DFT results

[r2SCAN+rVV10] barium yttrium bromide (BaYBr4) (C2/c): Bader partial charge averaged over Ba sites = 1.56 e, Bader partial charge averaged over Y sites = 1.56 e, Bader partial charge averaged over Br sites = -0.78 e
[r2SCAN] CaNiCu11 (C2/m): Bader partial charge averaged over Ca sites = 1.40 e, Bader partial charge averaged over Ni sites = -0.26 e, Bader partial charge averaged over Cu sites = -0.10 e
[r2SCAN] calcium silver palladium fluoride (CaAg2PdF6) (C2/m): Bader partial charge averaged over Ag sites = 0.77 e, Bader partial charge averaged over Ca sites = 1.68 e, Bader partial charge averaged over Pd sites = 1.10 e, Bader partial charge averaged over F sites = -0.72 e
[r2SCAN+rVV10] rubidium scandium uranium sulfide (Rb3ScU2S6) (C2/m): Bader partial charge averaged over Rb sites = 0.79 e, Bader partial charge averaged over Sc sites = 1.86 e, Bader partial charge averaged over U sites = 1.94 e, Bader partial charge averaged over S sites = -1.35 e